Calculated properties

PW91 gives In$_2$Ga$_3$PSb$_4$ (R3m) a density of states within about 0.2 eV of the Fermi level of 0.084 states/eV per atom.
TPSS gives YSc$_2$GaN$_4$ (R$\bar{3}$m) an energy of formation of -1.42 eV per atom.
SevenNet-l3i5+D3(BJ) (machine-learned potential) predicts that InGaY$_2$N$_4$ (P$\bar{4}$2m) has an elastic constant C44 of 38.88 GPa.
PBE gives lithium nitride hydride (I4$_1$/a) (ε$_{biax}$ = -2% in the (100) plane) a mean electron mass of 0.50 electron masses.
rVV10 gives AsSb3 (Cm) a volume of 31.2 Å³ per atom.
MACE-MPA-0 (machine-learned potential) gives GdAg$_3$Si$_2$ (P6/mmm) (remark: without LO-TO splitting) a top optical phonon of 260 cm⁻¹.
PBE gives SnZr$_5$N$_8$ (R$\bar{3}$m) a mean electron mass of 0.42 electron masses.
CHGNet 0.3.0 (machine-learned potential) predicts that tellurium-I (ε$_{biax}$ = -1% in the (0001) plane) (remark: doubtful: it relaxed to a cell whose proportions differ from the given one's by over 8%) has an energy relative to the unstrained cell of 0.420 meV/atom and a mean in-plane stress, positive in tension of -0.172 GPa.
MACE-MPA-0 (machine-learned potential) gives LiCo$_6$Bi$_4$ (P$\bar{6}$m2) an energy of formation of 0.37 eV per atom.
PBE predicts that YSi$_2$TaO$_8$ (I$\bar{4}$m2) (uniaxial strain ε = +2% along [100]) has a volume of 11.4 Å³ per atom.
PBE gives SnGeO$_4$ (P2$_1$/c) (ε$_{biax}$ = +1.5% in the (100) plane) a calculated smallest direct gap of 0.631 eV.
r2SCAN gives Zr$_2$CSi (Pmmn) (pressurized to 4.5 GPa) a lattice constant a of 3.301 Å, a lattice constant b of 5.109 Å, a lattice constant c of 7.503 Å, a density of 5.840 g/cm³, a mean distance to the nearest neighbour of 2.365 Å and a shortest distance from C to its first shell of neighbours of 2.286 Å.